{"compound": "4H-carborundum", "space_group": "P63mc, hexagonal", "system": "Sc–C complex (ScSi–CSi), 4H polytype, charge 0, Cs symmetry, local vibrational mode: the 2nd highest of 4", "method": "r2SCAN", "remark": "may lie within the host's longitudinal optical band", "ω_harm [1/cm]": 979}
{"compound": "amorphous SiO2 with 2.1 OSiMe3 and 2.1 OH per nm²", "system": "band of the rock of CH3 bonded to Si (mixed with the bend of OH bonded to Si; antisymmetric Si-C stretch of CH3 bonded to Si; the highest in wavenumber of 3 such; 11 modes per cell), 1.5 nm² cell", "method": "r²SCAN+rVV10", "remark": "such values missed their lab check in r2SCAN+rVV10; one small patch, and a learned potential made the glass", "intensity-weighted band centre (harmonic) [1/cm]": 867, "harmonic wavenumber with deuterium substituted for hydrogen [1/cm]": 747}
{"compound": "hydroxylated α-Al2O3(0001), with 15.3 bridging OH per nm²", "system": "band of the O-H stretch of OH bonded to two Al (the higher in wavenumber of 2 such; 3 modes per cell) at the reacting site before the step O-H* + SiCl4 → O-SiCl3* + HCl, 1.4 nm² cell", "method": "rev-vdW-DF2", "remark": "such values missed their lab check in r2SCAN+rVV10", "intensity-weighted band centre (harmonic) [1/cm]": 3732}
{"compound": "H/Si(100)-(2×1) at 1 ML coverage (one H on each dimerized Si)", "system": "band of the N-C stretch of CH2 bonded to C and N (mixed with the N-C stretch of CH3 bonded to N; skeletal bend at Hf bonded to three N and Si; the higher in wavenumber of 2 such; 3 modes per cell) at the reacting site after the step Si-H* + Hf(NEtMe)4 → Si-Hf(NEtMe)3* + HNEtMe, 1.2 nm² per periodic cell", "method": "rev-vdW-DF2", "remark": "the product may have lower forms", "intensity-weighted band centre (harmonic) [1/cm]": 1154}
{"compound": "β-Si3N4(0001) with 6.0 NH2 and 6.0 NH per nm²", "system": "band of the rock of CH3 bonded to Si (mixed with the bend of NH bonded to two Si; the 3rd highest in wavenumber of 3 such; 2 modes per cell) at the reacting site after the step N-H* + SiMe3Cl → N-SiMe3* + HCl, 1.5 nm² cell", "method": "PBEsol", "remark": "such values missed their lab check in r2SCAN+rVV10; the product may have lower forms; less sure, as it couples to atoms that were held", "intensity-weighted band centre (harmonic) [1/cm]": 656}
{"compound": "OH-covered monoclinic HfO2(-111) (2.3 terminal OH nm⁻², 2.3 bridging OH nm⁻²)", "system": "band of the C-C stretch of CH bonded to two C (the 2nd highest in wavenumber of 3 such; one mode per cell) at the reacting site after the step OH* + aniline → NHPh* + H2O, 1.3 nm² per periodic cell", "method": "r²SCAN+rVV10", "remark": "such values missed their lab check in r2SCAN+rVV10; the product may have lower forms", "harmonic vibrational wavenumber ν̃ [1/cm]": 1367}
{"compound": "Ge(100)-(2×1), with one OH and one H on each dimer, and every OH on the same side of the row", "system": "band of the bend of GeH bonded to three Ge (2 modes per cell) at the reacting site after the step O-H* + MoO2Cl2 → O-MoO2Cl* + HCl, 1.3 nm² cell", "method": "PBEsol", "remark": "the product may have lower forms", "intensity-weighted band centre (harmonic) [1/cm]": 530}
{"compound": "gaseous HfF3⁺", "system": "singlet, cation of: hafnium trifluoride", "method": "ωB97X-D3(BJ)", "harmonic frequency ω_1 (of 6 modes, lowest first) [1/cm]": 121, "harmonic frequency ω_2 (of 6 modes, lowest first) [1/cm]": 176, "harmonic frequency ω_3 (of 6 modes, lowest first) [1/cm]": 182, "harmonic frequency ω_4 (of 6 modes, lowest first) [1/cm]": 727, "harmonic frequency ω_5 (of 6 modes, lowest first) [1/cm]": 728, "harmonic frequency ω_6 (of 6 modes, lowest first) [1/cm]": 753}
{"compound": "cubic carbon", "space_group": "Fd-3m, cubic", "system": "H–vacancy complex (H_i–V_C), charge -1, C3v symmetry, local vibrational mode: the highest of 2, mainly a stretch of C-H", "method": "HSE06 at r²SCAN's lattice", "ω_harm [1/cm]": 3110}
{"compound": "amorphous Si2N2O surface carrying 1.7 × 10¹⁴ NH2, 3.4 × 10¹⁴ OH and 3.4 × 10¹⁴ NH per cm²", "system": "band of the antisymmetric Si-N stretch of NH bonded to two Si (mixed with the Si-O stretch of OH bonded to Si; 2 modes per cell), 1.2 nm² per periodic cell", "method": "rev-vdW-DF2", "remark": "such values missed their lab check in r2SCAN+rVV10; one small patch, and a learned potential made the glass", "intensity-weighted band centre (harmonic) [1/cm]": 891}